Simulation summary

rev-vdW-DF2 gives Ti3Si (P4_2/n) a minimum Si-Ti distance of 2.550 Å and a minimum Ti-Ti distance of 2.704 Å.